First-principles data

- Ruddlesden-Popper Sr2ZrO4 [I4/mmm, tetragonal]: r2SCAN+rVV10 bulk modulus B0 132 GPa
- La3Ni13B2 [P6/mmm]: r²SCAN bulk modulus B0 151 GPa
- Sr2Rh5B4 [Fmmm, orthorhombic]: r²SCAN bulk modulus B0 162 GPa
- In2SnBi2 [P-1]: r2SCAN+rVV10 bulk modulus B0 36 GPa
- CrNiP [Pnma, orthorhombic]: r²SCAN bulk modulus B0 172 GPa
- Ca2Si5N8 [Cc]: r2SCAN+rVV10 bulk modulus B0 177 GPa
- wadeite (K2ZrSi3O9): r2SCAN+rVV10 bulk modulus B0 73 GPa
- Ta4Fe2N [Fd-3m]: r²SCAN bulk modulus B0 240 GPa
- Mn17Fe12 [I-43m, cubic]: r²SCAN bulk modulus B0 95 GPa
- Zn2GeS4 [Pmn21]: r²SCAN bulk modulus B0 43 GPa
- Fe15Pt [Pm-3m, cubic]: r²SCAN bulk modulus B0 187 GPa
- HfCoGa2 [I4mm, tetragonal]: r²SCAN bulk modulus B0 155 GPa
- GdCoGa2 [Cmmm, orthorhombic]: r²SCAN bulk modulus B0 94 GPa
- Bi4MnFe3O12 [P1, triclinic]: r2SCAN+U bulk modulus B0 106 GPa
- NbCoB2 [Pnma, orthorhombic]: PBEsol bulk modulus B0 301 GPa
- Ag2HgSiSe4 [I-42m, tetragonal]: r²SCAN bulk modulus B0 53 GPa
- Ag2MgGeS4 [Pmn2_1, orthorhombic]: r2SCAN+rVV10 bulk modulus B0 60 GPa
- Hf3VMn8 [P3m1, trigonal]: r²SCAN bulk modulus B0 88 GPa
- Ca2MnF6 [P-3m1, trigonal]: r2SCAN+U bulk modulus B0 97 GPa
- hydrophilite (CaCl2): r²SCAN bulk modulus B0 24 GPa
- CdGa4Sb4Se [Pmn21]: r2SCAN+rVV10 bulk modulus B0 55 GPa
- Ba6Ni5O15 [R32]: r2SCAN+U bulk modulus B0 109 GPa
- NaTiSe2 [R-3m, rhombohedral]: r²SCAN bulk modulus B0 52 GPa
- Ti8AlC4 [P6_3/mmc, hexagonal]: r²SCAN bulk modulus B0 144 GPa
- CuGeSiP3 [Cm, monoclinic]: r²SCAN bulk modulus B0 98 GPa
- RbBaMnO4 [Pnma]: r2SCAN+U bulk modulus B0 54 GPa
- CsPr(TeO3)2 [P-3m1, trigonal]: r2SCAN+rVV10 bulk modulus B0 32 GPa
- Sr2FePdO6 [R-3, rhombohedral]: r²SCAN bulk modulus B0 164 GPa
- UMg3Ni8 [R3m, rhombohedral]: r²SCAN bulk modulus B0 140 GPa
- ScZr2N [Cmmm, orthorhombic]: r²SCAN bulk modulus B0 109 GPa
- K2SnAs2S6 [P-3, trigonal]: r2SCAN+rVV10 bulk modulus B0 35 GPa
- η-Mo4Co2C: PBEsol bulk modulus B0 298 GPa